ωB97M-V//ωB97X-D3(BJ) gives gaseous Sn(iPr)(NMe2)2 (name: bis(dimethylamido)(isopropyl)tin) a Sn 5p component of the MO emptied upon vertical ionization of 33 %, a N 2p component of the MO emptied upon vertical ionization of 28 %, a Sn 5s component of the MO emptied upon vertical ionization of 15 %, a C 2p component of the MO emptied upon vertical ionization of 12 %, a H 1s component of the MO emptied upon vertical ionization of 7 % and a √⟨r²⟩ of the orbital emptied upon vertical ionization of 2.2 Å.

B2GP-PLYP-D3(BJ)//ωB97X-D3(BJ) gives Cl⁻ formation from gaseous GeHFCl by electron-induced ion-pair dissociation, leaving GeHF⁺ (remark: not checked against measurements) a thermodynamic threshold (T = 0 K) of 8.73 eV.

r2SCAN-D4/SMD//B3LYP-D4 gives the aqueous cleavage of the Si-N bond of Si(NHSiH3)2F-NHSiH3 (a cluster model of silicon nitride) by water (helped by NH3) (3 further explicit waters, etchant at 1 mol/L, associative path) (remark: this method missed its lab check; the change with temperature is unreliable; a lower path may exist; ωB97M-V's Si-N barriers are far below those from measured etch rates) a common logarithm of the transition-state theory (TST) rate per bond per second in 1 molar etchant at 80 °C of 4.7.

RPBE//rev-vdW-DF2 predicts that the reaction Si2H6* → 2 SiH3* on Ru(0001) precovered with 11.8 Si per nm² (1.02 nm² cell) (remark: the layer has a lower arrangement that the search missed; a lower path, on which other bonds change too, may exist; the reactant is unbound in this method, so this means little) has an activation barrier relative to the adsorbed reactant of 0.93 eV.

CCSD(T)//ωB97X-D3(BJ) predicts that H⁻ formation from gaseous WHCl2 by electron-induced ion-pair dissociation, leaving WCl2⁺ (remark: not checked against measurements) has a thermodynamic threshold (T = 0 K) of 10.21 eV.

DFT-r2SCAN predicts that an O atom (bonded to 2 Ga and 1 Zn; 2.81 Å from the defect) at an O vacancy holding one H (charge -1; as H on metal; the missing O was bonded to 1 Ga and 2 Zn; nearest metals Ga at 1.8 Å, Zn at 2.3 Å, Zn at 2.7 Å, In at 3.1 Å and Ga at 3.8 Å) in InGaZnO4 in a low-density amorphous state at 4.75 g/cm³ (remark: such values missed their lab check; a learned potential made the glass; metals trap two of the electrons, and in HSE06 such forms are almost never as stable as charge +1) has a ¹⁷O quadrupole coupling C_Q (eQV_zz/h) of 5.42 MHz and an asymmetry ηQ of the quadrupole coupling tensor of 0.36.

r2SCAN+rVV10 gives a surface Al atom (bonded to F and 3 O, and to C of the adsorbate; 1.4 Å below the adsorbate-free surface's top heavy atom) beside intact adsorbed AlMe3 on amorphous Al2O3 with 7.2 F per nm² (coverage 0.90 per nm²) (remark: one small patch, and a learned potential made the glass; the surface is metastable, as it has a lower form; partly dissociated, with a bond stretched by over 18%; at best metastable, as a reacted form is lower; a bond of the surface opens) an interatomic distance between bonded Al and F atoms of 1.83 Å, a smallest bond length d(Al–O) of 1.86 Å, a longest Al–O bond length of 1.97 Å and an Al–C bond length to the adsorbate of 2.01 Å.

LAK on r2SCAN geometries gives the P63mc phase of ZnO incorporating 2.6×10²¹ Br atoms per cm³ in place of 6.25% of its O atoms (non-SOC calculation, ordered array of neutral impurities, host at its undoped r2SCAN lattice constants) (remark: not checked against measurements) a root-mean-square matrix element for electron scattering by dopants, multiplied by the cell volume, at wavevector transfer 0.60 Å⁻¹ and 1.05 eV from the band edge of 70 eV Å³.

DFT-HSE06 gives the complex formed by F incorporated on the O sublattice and N incorporated on the O sublattice in β-Ga2O3 (charge +1, spin 1/2, on the O site with 3 Ga at a mean 1.91 Å and the O site with 3 Ga at a mean 1.87 Å, about C1 symmetry, nucleus: Ga with 4 O at 1.83 to 1.89 Å, 3.41 Å from the atom with the most spin) (remark: the isotropic part lacks core polarization) a principal value of A(⁶⁹Ga) closest to zero of -5.66 MHz, a gallium-69 hyperfine parameter along the principal axis of second-strongest coupling of -6.81 MHz and a principal value of A(⁶⁹Ga) with the greatest magnitude of -6.90 MHz.

r2SCAN on r2SCAN+rVV10 geometries gives a freestanding (100)-oriented antipolar Pbca Hf0.5Zr0.5O2 thin film with a thickness of 6 cation layers (indexing basis (a, b, c) = (10.0, 5.2, 5.1) Å, interleaved Hf and Zr planes, ε∥ = +3% (biaxial), both faces bare) (remark: not checked against measurements) a surface energy γ (mean of both faces, relative to the equally strained crystal) of 1.8 J/m^2, an energy relative to the unstrained bulk monoclinic (P21/c) phase of 631.0 meV per cation, a bulk energy change from the unstrained monoclinic (P21/c) phase to the parent crystal at the slab's strain of 107.8 meV per cation and an absolute difference in E_vac between the top and bottom surfaces of 0.00 eV.

ωB97M-V//ωB97X-D3(BJ) gives anion dissociation (SiH2Cl2⁻ → SiH2Cl + Cl⁻, gas phase) (remark: not checked against measurements) an E_diss at 0 K of 1.44 eV.

ωB97M-V/SMD//B3LYP-D4 with 12 explicit outer waters gives the aqueous equilibrium [MoO3(OH)]⁻ + C2H6O2 ⇌ [MoO3(C2H5O2)]⁻ + H2O (ligand, in any protonation state: ethylene glycol) (remark: not checked against measurements, and ωB97M-V/SMD's mean absolute error on binding constants is 1.8 log units) a logarithm of the equilibrium constant (log_10 K) at 25 °C of -0.7 and a ΔG° of reaction at 25 °C of 4.2 kJ/mol.